{"formula": "monoclinic ZrO2", "sg": "P21/c", "case": "Hf on Zr's site next to Si on Zr's site, charge -1, spin 1/2, about C1 symmetry, nucleus: O with 3 Zr at 2.08 to 2.18 Å, 2.69 Å from the atom with the most spin", "xc": "DD-PBE0 on HSE06 geometries", "¹⁷O isotropic hyperfine coupling constant [MHz]": -24.7, "uniaxial hyperfine constant b of the oxygen-17 nucleus (A∥ = a + 2b) [MHz]": -3.46, "¹⁷O quadrupolar coupling constant CQ [MHz]": 0.87, "site spin magnetisation (Voronoi-cell integration) [electrons]": 0.038}
{"formula": "zircon-type hafnium silicate", "case": "vacancy–titanium complex (V_Hf–Ti_Hf), charge -1, spin 1/2, about C1 symmetry, nucleus: O with 1 Si at 1.69 Å and 1 Hf at 2.36 Å, with the most spin", "xc": "r²SCAN on HSE06 geometries", "remark": "this charge is never the stable one; in a test radical the isotropic part was over 25% off the all-electron value", "¹⁷O isotropic hyperfine coupling constant [MHz]": -89.2, "uniaxial hyperfine constant b of the oxygen-17 nucleus (A∥ = a + 2b) [MHz]": -118}
{"formula": "monoclinic HfO2", "sg": "P21/c", "case": "Ba on Hf's site next to Zr on Hf's site, charge -1, spin 1/2, about C1 symmetry, nucleus: O with 3 Hf at 2.05 to 2.12 Å, 2.66 Å from the atom with the most spin", "xc": "r²SCAN on HSE06 geometries", "remark": "this charge is never the stable one; in a test radical the isotropic part was over 25% off the all-electron value", "¹⁷O isotropic hyperfine coupling constant [MHz]": -7.62, "uniaxial hyperfine constant b of the oxygen-17 nucleus (A∥ = a + 2b) [MHz]": -4.89}
{"formula": "alpha-alumina", "sg": "R-3c, No. 167", "case": "silver dopant on an aluminum site, charge +1, spin 1/2, about C1 symmetry, nucleus: O with 3 Al at 1.85 to 1.99 Å and 1 Ag at 2.12 Å, 2.12 Å from the atom with the most spin", "xc": "r²SCAN on HSE06 geometries", "remark": "in a test radical the isotropic part was over 25% off the all-electron value", "¹⁷O isotropic hyperfine coupling constant [MHz]": -63.4, "uniaxial hyperfine constant b of the oxygen-17 nucleus (A∥ = a + 2b) [MHz]": -39.9}
{"formula": "HZO", "sg": "Pc, No. 7", "case": "tungsten–aluminum complex (W_Hf–Al_Zr), polar orthorhombic phase, Hf and Zr in alternate (001) planes, charge 0, spin 1/2, about C1 symmetry, nucleus: O with 1 W at 1.91 Å, 1 Hf at 2.23 Å and 1 Zr at 2.23 Å, 1.91 Å from the atom with the most spin", "xc": "PBEsol on HSE06 geometries", "¹⁷O isotropic hyperfine coupling constant [MHz]": 2.11, "uniaxial hyperfine constant b of the oxygen-17 nucleus (A∥ = a + 2b) [MHz]": -5.34, "¹⁷O quadrupolar coupling constant CQ [MHz]": 2.79, "site spin magnetisation (Voronoi-cell integration) [electrons]": 0.037}
{"formula": "rutile tin dioxide", "case": "zinc–fluorine complex (Zn_Sn–F_O), charge 0, spin 1/2, about Cs symmetry, nucleus: O with 2 Sn at 2.14 to 2.16 Å and 1 Zn at 2.30 Å, with the most spin", "xc": "PBEsol on HSE06 geometries", "¹⁷O isotropic hyperfine coupling constant [MHz]": -20.0, "uniaxial hyperfine constant b of the oxygen-17 nucleus (A∥ = a + 2b) [MHz]": -76.9, "¹⁷O quadrupolar coupling constant CQ [MHz]": -5.03, "site spin magnetisation (Voronoi-cell integration) [electrons]": 0.541}
{"formula": "alpha-quartz silica", "sg": "P3221, No. 154", "case": "rhenium dopant on a silicon site, charge 0, spin 1/2, about C2 symmetry, nucleus: O with 1 Si at 1.62 Å and 1 Re at 1.89 Å, 1.89 Å from the atom with the most spin, mean of 2 alike", "xc": "r²SCAN on HSE06 geometries", "remark": "in a test radical the isotropic part was over 25% off the all-electron value", "¹⁷O isotropic hyperfine coupling constant [MHz]": -7.18, "uniaxial hyperfine constant b of the oxygen-17 nucleus (A∥ = a + 2b) [MHz]": -12.0}
{"formula": "bixbyite In2O3", "sg": "Ia-3", "case": "Ir on In's site, charge +1, spin 1/2, on the In site with 6 O at a mean 2.18 Å, about Ci symmetry, nucleus: O with 1 Ir at 2.01 Å and 3 In at 2.21 to 2.29 Å, 2.01 Å from the atom with the most spin, mean of 2 alike", "xc": "HSE06", "¹⁷O isotropic hyperfine coupling constant [MHz]": -2.29, "uniaxial hyperfine constant b of the oxygen-17 nucleus (A∥ = a + 2b) [MHz]": -7.31, "¹⁷O quadrupolar coupling constant CQ [MHz]": -4.28, "electric field gradient asymmetry parameter": 0.68, "site spin magnetisation (Voronoi-cell integration) [electrons]": 0.043, "net p-electron spin within the atom's projector augmented-wave sphere [electrons]": 0.024}
{"formula": "monoclinic gallium oxide", "case": "titanium–calcium complex (Ti_Ga–Ca_Ga), charge +1, spin 1/2, on the Ga site with 6 O at a mean 2.00 Å and the Ga site with 6 O at a mean 2.00 Å, about C1 symmetry, nucleus: O with 3 Ga at 1.84 to 1.97 Å, 2.79 Å from the atom with the most spin", "xc": "HSE06", "¹⁷O isotropic hyperfine coupling constant [MHz]": -13.1, "uniaxial hyperfine constant b of the oxygen-17 nucleus (A∥ = a + 2b) [MHz]": -11.0, "¹⁷O quadrupolar coupling constant CQ [MHz]": 4.23, "electric field gradient asymmetry parameter": 0.48, "site spin magnetisation (Voronoi-cell integration) [electrons]": 0.061, "s-orbital spin population in the atom's PAW sphere [electrons]": 0.002}
{"formula": "hexagonal La2O3", "sg": "P-3m1", "case": "N on O's site next to Si on La's site, charge +3, spin 1/2, on the O site with 4 La at a mean 2.39 Å, about C1 symmetry, nucleus: O with 1 N at 1.36 Å and 4 La at 2.71 to 3.03 Å, 1.36 Å from the atom with the most spin", "xc": "PBEsol on HSE06 geometries", "¹⁷O isotropic hyperfine coupling constant [MHz]": -12.7, "uniaxial hyperfine constant b of the oxygen-17 nucleus (A∥ = a + 2b) [MHz]": -47.0, "¹⁷O quadrupolar coupling constant CQ [MHz]": -10.6, "site spin magnetisation (Voronoi-cell integration) [electrons]": 0.286}
{"formula": "periclase (magnesium oxide)", "case": "titanium–boron complex (Ti_Mg–B_Mg), charge +1, spin 1, about C1 symmetry, nucleus: O with 5 Mg at 2.09 to 2.13 Å and 1 Ti at 2.13 Å, 2.13 Å from the atom with the most spin", "xc": "r²SCAN on HSE06 geometries", "remark": "in a test radical the isotropic part was over 25% off the all-electron value", "¹⁷O isotropic hyperfine coupling constant [MHz]": -1.76, "uniaxial hyperfine constant b of the oxygen-17 nucleus (A∥ = a + 2b) [MHz]": -2.36}
{"formula": "rutile titanium dioxide", "case": "iron dopant on a titanium site, charge -1, spin 5/2, about D2h symmetry, nucleus: O with 2 Ti at 1.90 to 1.92 Å and 1 Fe at 2.00 Å, 2.0 Å from the atom with the most spin, mean of 4 alike", "xc": "PBEsol on HSE06 geometries", "¹⁷O isotropic hyperfine coupling constant [MHz]": -9.67, "uniaxial hyperfine constant b of the oxygen-17 nucleus (A∥ = a + 2b) [MHz]": -1.75, "¹⁷O quadrupolar coupling constant CQ [MHz]": 1.26, "site spin magnetisation (Voronoi-cell integration) [electrons]": 0.131}
{"formula": "tetragonal zirconium silicate", "sg": "I41/amd, No. 141", "case": "nitrogen–fluorine complex (N_O–F_O), charge +1, spin 1/2, about Cs symmetry, nucleus: O with 1 Si at 1.63 Å and 2 Zr at 2.12 to 2.30 Å, 2.78 Å from the atom with the most spin, mean of 2 alike", "xc": "r²SCAN on HSE06 geometries", "remark": "in a test radical the isotropic part was over 25% off the all-electron value", "¹⁷O isotropic hyperfine coupling constant [MHz]": -11.5, "uniaxial hyperfine constant b of the oxygen-17 nucleus (A∥ = a + 2b) [MHz]": -5.13}
{"formula": "B4 zinc oxide", "case": "nitrogen–silver complex (N_O–Ag_Zn), charge 0, spin 1, about C1 symmetry, nucleus: O with 3 Zn at 1.95 to 1.96 Å and 1 Ag at 2.15 Å, 3.57 Å from the atom with the most spin", "xc": "DD-PBE0 on HSE06 geometries", "remark": "the ground state is unsure", "¹⁷O isotropic hyperfine coupling constant [MHz]": -10.7, "uniaxial hyperfine constant b of the oxygen-17 nucleus (A∥ = a + 2b) [MHz]": -8.00, "¹⁷O quadrupolar coupling constant CQ [MHz]": -0.96, "site spin magnetisation (Voronoi-cell integration) [electrons]": 0.115}
{"formula": "tetragonal SrTiO3", "sg": "I4/mcm", "case": "Os on Ti's site, charge 0, spin 1, about C1 symmetry, nucleus: O with 1 Ti at 1.93 Å, 1 Os at 2.00 Å and 4 Sr at 2.72 to 2.81 Å, 2.0 Å from the atom with the most spin", "xc": "HSE06", "remark": "some of the distortion may be the host's own", "¹⁷O isotropic hyperfine coupling constant [MHz]": -0.18, "uniaxial hyperfine constant b of the oxygen-17 nucleus (A∥ = a + 2b) [MHz]": -3.33, "¹⁷O quadrupolar coupling constant CQ [MHz]": -4.04, "electric field gradient asymmetry parameter": 0.26, "site spin magnetisation (Voronoi-cell integration) [electrons]": 0.049, "net p-electron spin within the atom's projector augmented-wave sphere [electrons]": 0.026}
{"formula": "cubic yttrium oxide", "case": "oxygen–oxygen complex (O_i–O_i), charge +1, spin 1/2, about C1 symmetry, nucleus: O with 1 O at 1.46 Å and 3 Y at 2.22 to 2.37 Å, part of the defect, 3.72 Å from the atom with the most spin", "xc": "HSE06", "¹⁷O isotropic hyperfine coupling constant [MHz]": 0.17, "uniaxial hyperfine constant b of the oxygen-17 nucleus (A∥ = a + 2b) [MHz]": -0.26, "¹⁷O quadrupolar coupling constant CQ [MHz]": -18.9, "electric field gradient asymmetry parameter": 0.02, "site spin magnetisation (Voronoi-cell integration) [electrons]": 0.000}
{"formula": "alpha-gallium nitride", "case": "oxygen–iron complex (O_N–Fe_Ga), charge 0, spin 2, about Cs symmetry, nucleus: O with 3 Ga at 1.96 to 1.98 Å and 1 Fe at 2.20 Å, part of the defect, 2.2 Å from the atom with the most spin", "xc": "r²SCAN on HSE06 geometries", "remark": "in a test radical the isotropic part was over 25% off the all-electron value", "¹⁷O isotropic hyperfine coupling constant [MHz]": -9.74, "uniaxial hyperfine constant b of the oxygen-17 nucleus (A∥ = a + 2b) [MHz]": -1.62}
{"formula": "rutile GeO2", "sg": "P42/mnm", "case": "Hg on Ge's site, charge 0, spin 1, about D2h symmetry, nucleus: O with 3 Ge at 1.87 to 1.89 Å, 4.37 Å from the atom with the most spin, mean of 2 alike", "xc": "DD-PBE0 on HSE06 geometries", "¹⁷O isotropic hyperfine coupling constant [MHz]": -6.29, "uniaxial hyperfine constant b of the oxygen-17 nucleus (A∥ = a + 2b) [MHz]": -2.54, "¹⁷O quadrupolar coupling constant CQ [MHz]": 7.98, "site spin magnetisation (Voronoi-cell integration) [electrons]": 0.027}